First-principles data

When BaBi<sub>2</sub>S<sub>6</sub> [P-31m, no. 162] is calculated with hybrid DFT (HSE06), the conduction-band effective mass is 0.26 m0.